With r2SCAN meta-GGA, we obtain for Cu4Au4Zn3 (space group Immm) an interband ε2 (3 eV) of 7.1 and an interband ε2 (5 eV) of 5.0.

With r2SCAN meta-GGA, we obtain for CGa$_6$Zr$_{10}$ (space group P$\bar{3}$1m, #162) an interband ε2 (3 eV) of 14 and an interband ε2 (5 eV) of 9.5.

With r2SCAN meta-GGA, we obtain for AlRh$_3$Y$_2$ (space group R$\bar{3}$m, #166) an interband ε2 (3 eV) of 14 and an interband ε2 (5 eV) of 6.4.

With r2SCAN meta-GGA, we obtain for GaNiRuV (space group I$\bar{4}$m2, #119) an interband ε2 (0.5 eV) of 57, an interband ε2 (0.75 eV) of 43, an interband ε2 (1 eV) of 46, an interband ε2 (1.25 eV) of 37, an interband ε2 (1.5 eV) of 33 and an interband ε2 (2 eV) of 38.

With r2SCAN meta-GGA, we obtain for YHf2Ru3 (space group P4/mmm) an interband ε2 (3 eV) of 13 and an interband ε2 (5 eV) of 12.

Calculations on TaMoZn4 (space group F-43m) with r2SCAN meta-GGA yield an interband ε2 (0.5 eV) of 33, an interband ε2 (0.75 eV) of 30, an interband ε2 (1 eV) of 24, an interband ε2 (1.25 eV) of 34, an interband ε2 (1.5 eV) of 24 and an interband ε2 (2 eV) of 21.

Calculations on Sc3PdGa3 (space group C2/m) with r2SCAN meta-GGA yield an interband ε2 (0.5 eV) of 62, an interband ε2 (0.75 eV) of 50, an interband ε2 (1 eV) of 39, an interband ε2 (1.25 eV) of 31, an interband ε2 (1.5 eV) of 21 and an interband ε2 (2 eV) of 14.

Calculations on Au$_2$CuMg$_8$ (space group Immm, #71) with r2SCAN meta-GGA yield an interband ε2 (0.5 eV) of 93, an interband ε2 (0.75 eV) of 61, an interband ε2 (1 eV) of 35, an interband ε2 (1.25 eV) of 24, an interband ε2 (1.5 eV) of 19 and an interband ε2 (2 eV) of 26.

With r2SCAN meta-GGA, we obtain for SrSn (space group Cmcm) an interband ε2 (0.5 eV) of 7.1, an interband ε2 (0.75 eV) of 7.9, an interband ε2 (1 eV) of 5.8, an interband ε2 (1.25 eV) of 3.9, an interband ε2 (1.5 eV) of 9.3 and an interband ε2 (2 eV) of 20.

With r2SCAN meta-GGA, we obtain for BGaMo (space group Cmcm, #63) an interband ε2 (3 eV) of 24 and an interband ε2 (5 eV) of 19.

With r2SCAN meta-GGA, we obtain for MoNi12Ge3 (space group P4/mmm) an interband ε2 (0.5 eV) of 49, an interband ε2 (0.75 eV) of 52, an interband ε2 (1 eV) of 52, an interband ε2 (1.25 eV) of 64, an interband ε2 (1.5 eV) of 53 and an interband ε2 (2 eV) of 30.

With r2SCAN meta-GGA, we obtain for Ga$_2$NiTi$_2$ (space group P4/mbm, #127) an interband ε2 (3 eV) of 14 and an interband ε2 (5 eV) of 8.4.

With r2SCAN meta-GGA, we obtain for BC$_3$Y$_3$ (space group Cmcm, #63) an interband ε2 (0.5 eV) of 5.5, an interband ε2 (0.75 eV) of 5.4, an interband ε2 (1 eV) of 8.8, an interband ε2 (1.25 eV) of 11, an interband ε2 (1.5 eV) of 11 and an interband ε2 (2 eV) of 8.0.

Calculations on La4RuIr (space group C2/c) with r2SCAN meta-GGA yield an interband ε2 (0.5 eV) of 55, an interband ε2 (0.75 eV) of 45, an interband ε2 (1 eV) of 30, an interband ε2 (1.25 eV) of 26, an interband ε2 (1.5 eV) of 22 and an interband ε2 (2 eV) of 15.

With r2SCAN meta-GGA, we obtain for Ge$_2$Rh$_3$ (space group P$\bar{3}$m1, #164) an interband ε2 (0.5 eV) of 15, an interband ε2 (0.75 eV) of 17, an interband ε2 (1 eV) of 17, an interband ε2 (1.25 eV) of 19, an interband ε2 (1.5 eV) of 20 and an interband ε2 (2 eV) of 16.

Calculations on BIr$_2$MgNi (space group P4/mmm, #123) with r2SCAN meta-GGA yield an interband ε2 (0.5 eV) of 36, an interband ε2 (0.75 eV) of 37, an interband ε2 (1 eV) of 29, an interband ε2 (1.25 eV) of 27, an interband ε2 (1.5 eV) of 28 and an interband ε2 (2 eV) of 17.

With r2SCAN meta-GGA, we obtain for CuGa$_3$Pd$_{12}$ (space group P4/mmm, #123) an interband ε2 (3 eV) of 12 and an interband ε2 (5 eV) of 6.5.

With r2SCAN meta-GGA, we obtain for ordered NiIn$_{0.5}$Ga$_{0.5}$ (space group P6$_3$/mmc, #194) an interband ε2 (3 eV) of 8.9 and an interband ε2 (5 eV) of 10.

With r2SCAN+rVV10, we obtain for La$_3$Se$_5$ (space group P6$_3$/mcm, #193) an interband ε2 (3 eV) of 5.8 and an interband ε2 (5 eV) of 11.

With r2SCAN meta-GGA, we obtain for Rh$_5$Ti$_3$ (space group Cmmm, #65) an interband ε2 (0.5 eV) of 60, an interband ε2 (0.75 eV) of 43, an interband ε2 (1 eV) of 46, an interband ε2 (1.25 eV) of 35, an interband ε2 (1.5 eV) of 30 and an interband ε2 (2 eV) of 29.

Calculations on Ge$_3$Ni$_2$Y$_2$ (space group Cmcm, #63) with r2SCAN meta-GGA yield an interband ε2 (0.5 eV) of 30, an interband ε2 (0.75 eV) of 26, an interband ε2 (1 eV) of 25, an interband ε2 (1.25 eV) of 27, an interband ε2 (1.5 eV) of 19 and an interband ε2 (2 eV) of 20.

Calculations on Rh6ZnAl5 (space group Cmmm) with r2SCAN meta-GGA yield an interband ε2 (3 eV) of 13 and an interband ε2 (5 eV) of 4.6.

With r2SCAN+rVV10, we obtain for Ta$_3$Te$_2$ (space group I4/mmm, #139) an interband ε2 (3 eV) of 13 and an interband ε2 (5 eV) of 13.

With r2SCAN meta-GGA, we obtain for Ge$_2$LaNi (space group Cmcm, #63) an interband ε2 (0.5 eV) of 34, an interband ε2 (0.75 eV) of 27, an interband ε2 (1 eV) of 21, an interband ε2 (1.25 eV) of 20, an interband ε2 (1.5 eV) of 19 and an interband ε2 (2 eV) of 16.

Calculations on Y2NiGe4 (space group Amm2) with r2SCAN meta-GGA yield an interband ε2 (0.5 eV) of 44, an interband ε2 (0.75 eV) of 29, an interband ε2 (1 eV) of 23, an interband ε2 (1.25 eV) of 19, an interband ε2 (1.5 eV) of 19 and an interband ε2 (2 eV) of 20.

With r2SCAN meta-GGA, we obtain for CaCu9Ag2 (space group R-3m) an interband ε2 (0.5 eV) of 85, an interband ε2 (0.75 eV) of 59, an interband ε2 (1 eV) of 43, an interband ε2 (1.25 eV) of 33, an interband ε2 (1.5 eV) of 19 and an interband ε2 (2 eV) of 11.

With r2SCAN meta-GGA, we obtain for Ca$_4$IrRh (space group C2/c, #15) an interband ε2 (3 eV) of 8.9 and an interband ε2 (5 eV) of 4.6.

With r2SCAN meta-GGA, we obtain for La$_6$PdZn$_5$ (space group Cmmm, #65) an interband ε2 (3 eV) of 8.4 and an interband ε2 (5 eV) of 7.7.

With r2SCAN meta-GGA, we obtain for CaNi$_2$Ti (space group P4/mmm, #123) an interband ε2 (3 eV) of 13 and an interband ε2 (5 eV) of 5.1.

With r2SCAN meta-GGA, we obtain for Al$_4$Ni$_{13}$Y$_6$ (space group Im$\bar{3}$m, #229) an interband ε2 (0.5 eV) of 82, an interband ε2 (0.75 eV) of 55, an interband ε2 (1 eV) of 46, an interband ε2 (1.25 eV) of 25, an interband ε2 (1.5 eV) of 30 and an interband ε2 (2 eV) of 22.

With r2SCAN meta-GGA, we obtain for Cr$_3$Ir$_2$Rh$_3$ (space group Immm, #71) an interband ε2 (3 eV) of 27 and an interband ε2 (5 eV) of 6.8.

With r2SCAN meta-GGA, we obtain for AgInPtRh (space group F$\bar{4}$3m, #216) an interband ε2 (3 eV) of 11 and an interband ε2 (5 eV) of 5.8.